Computed values

LAK on r2SCAN geometries run on Ga2O3 in the amorphous state, O atom (bonded to 3 Ga; 2.89 Å from the defect) at an O vacancy (charge 0; the missing O was bonded to 3 Ga; nearest metals Ga at 1.7 Å, Ga at 1.9 Å, Ga at 3.1 Å, Ga at 3.2 Å and Ga at 3.7 Å) (remark: such values missed their lab check; a learned potential made the glass; includes a lasting rearrangement of the glass) finished: electric quadrupole coupling constant C_Q of the O-17 nucleus = 5.27 MHz
RPBE-D3//r2SCAN+rVV10 run on Ga(acac)3 adsorbed on α-cristobalite SiO2(101) with 4.9 single silanols per nm², intact molecule, surface coverage 0.61 nm^-2 (remark: the same calculation in r2SCAN+rVV10 missed its lab check) finished: electronic adsorption energy ΔE_ads, exothermic negative = -1.18 eV